Crystal	Functional	Remark	Result
Fm-3m Ca (111)/Pnma ZrPtGe (001)	r²SCAN+rVV10	-	work per unit area to separate the interface into two free surfaces 2.74 J m⁻²; shortest distance across the interface 2.90 Å; work function of Ca minus that of ZrPtGe -1.38 eV
F-43m CdS (100)/Cmc2<sub>1</sub> Al<sub>4</sub>CO<sub>4</sub> (010)	r²SCAN+rVV10	-	work per unit area to separate the interface into two free surfaces 1.25 J m⁻²; shortest distance across the interface 1.89 Å; interface dipole 0.743 eV
rock salt-structured LiF (110)–Ce (001) interface	r²SCAN+rVV10	this method failed a lab check: a work of adhesion's change between two substrates	reversible work per unit area to separate the interface into two free surfaces 0.690 J m⁻²; effective work of adhesion min(W<sub>sep</sub>, 2γ_metal) 0.688 J m⁻²; Young–Dupré contact angle 122 °
Fm-3m BaTe(100) on P4/ncc Sr3SiO5(100)	r²SCAN+rVV10	-	work per unit area to separate the interface into two free surfaces 0.639 J m⁻²; shortest distance across the interface 2.69 Å; interface dipole 2.34 eV
Fm-3m SrF<sub>2</sub> (110)/I-42d AgAlS<sub>2</sub> (103), lattice match 3	r²SCAN+rVV10	-	work per unit area to separate the interface into two free surfaces 0.451 J m⁻²; shortest distance across the interface 1.72 Å; interface dipole -1.17 eV
Fm-3m TaC(100) on Fm-3m VN(100)	r²SCAN+rVV10	-	work per unit area to separate the interface into two free surfaces 1.43 J m⁻²; shortest distance across the interface 1.98 Å; work function of TaC minus that of VN 0.0475 eV
Fm-3m SrF<sub>2</sub> (111)/Pnma SnSe (100)	r²SCAN+rVV10	-	work per unit area to separate the interface into two free surfaces 0.270 J m⁻²; shortest distance across the interface 2.78 Å; interface dipole -0.147 eV
Pm-3m KMgF3(110) on Fd-3m La2Zr2O7(110)	r²SCAN+rVV10	-	work per unit area to separate the interface into two free surfaces 0.727 J m⁻²; shortest distance across the interface 2.10 Å; interface dipole 0.560 eV
Fd-3m Ge (110)/P6<sub>3</sub>/m Si<sub>3</sub>N<sub>4</sub> (10-10)	r²SCAN+rVV10	-	work per unit area to separate the interface into two free surfaces 2.31 J m⁻²; shortest distance across the interface 1.91 Å; interface dipole -0.869 eV
Cmcm YGe(001) on P-3m1 MgCl2(0001)	r²SCAN+rVV10	this method failed a lab check: work of separation	work per unit area to separate the interface into two free surfaces 0.215 J m⁻²
Fm-3m CaF<sub>2</sub> (110)/Fm-3m MgS (100)	r²SCAN+rVV10	-	work per unit area to separate the interface into two free surfaces 0.824 J m⁻²; shortest distance across the interface 2.16 Å; interface dipole -1.93 eV
Fm-3m KF(100) on Fd-3m Si(110), fit 4	r²SCAN+rVV10	-	work per unit area to separate the interface into two free surfaces 0.328 J m⁻²; shortest distance across the interface 1.68 Å; interface dipole -2.38 eV